[r²SCAN] AlB2-type ScB2, under biaxial strain of +1.6% in the (0001) plane: lowest zone-centre optic mode frequency (negative when imaginary) = 404.2 cm-1
[GGA-PBEsol] rhombohedral Sc3S2 (space group R-3m): lowest zone-centre optic mode frequency (negative when imaginary) = 134.1 cm-1